DFT results

We ran DFT (r2SCAN) on a largely disordered Pb$_3$Ru/amorphous Al$_2$O$_3$ stack, with 7 O/nm² at the interface (remark: a learned potential made the glass; this method failed its lab check) and found that its Φ$_m$,eff is 4.591 eV.